First-principles data

amorphous-phase GeS2, reaction Ge-S + H2 → Ge-H + H-S of one molecule with one Ge-S bond, for one 2.25 Å Ge–S bond chosen for its low-energy transition state, attacked Ge coordinated by 4 S, leaving S by 2 Ge, Ge–S–Ge angle 104° / r2SCAN+rVV10 (remark: this method missed its lab check on reaction energies; a learned potential made the glass; other bonds change too; includes a lasting rearrangement of the glass) / reaction free energy (25 °C, 1 bar of each gas): 0.34 eV / reaction free energy (400 °C, 1 bar of each gas): 0.82 eV / reaction free energy (900 °C, 1 bar of each gas): 1.46 eV